HSE06 hybrid DFT run on ZrO2 [P42/nmc], Ni on Zr's site (remark: less sure for a partly filled d or f shell; the host's gap may be too narrow; this method missed its lab check) finished: (4+/3+) defect level above the top of the valence band = 1.26 eV, (4+/3+) defect level below the bottom of the conduction band = 4.48 eV, (3+/1-) defect level above the top of the valence band = 1.63 eV, (3+/1-) defect level below the bottom of the conduction band = 4.11 eV, (1-/2-) defect level above the top of the valence band = 1.93 eV, (1-/2-) defect level below the bottom of the conduction band = 3.81 eV
DD-r2SCAN run on ZrSiO4 [I41/amd], F on O's site next to interstitial H, in its lowest form at each charge (remark: the pair may not be bound; not checked against measurements) finished: (2+/0) defect level above the top of the valence band = 4.64 eV, ∂(ε(+2/0) − E_VBM)/∂P = -6 meV/GPa, pressure coefficient of EC − ε(+2/0) = 33 meV/GPa
DD-r2SCAN run on wurtzite GaN, missing Ga atom adjacent to H in an interstitial position, most favourable atomic arrangement for each defect charge (remark: not checked against measurements) finished: (1-/2-) defect level above the top of the valence band = 2.07 eV, ∂(ε(-1/-2) − E_VBM)/∂P = 1 meV/GPa, pressure coefficient of EC − ε(-1/-2) = 37 meV/GPa
r2SCAN with HSE06 band edges run on HfZrO4 [P21], interstitial Si, an ordered alloy (remark: a lower state may be missing; the host's gap may be too narrow) finished: (2+/0) defect level above the top of the valence band = 4.21 eV, (2+/0) defect level below the bottom of the conduction band = 1.50 eV, (0/2-) defect level above the top of the valence band = 4.80 eV, (0/2-) defect level below the bottom of the conduction band = 0.91 eV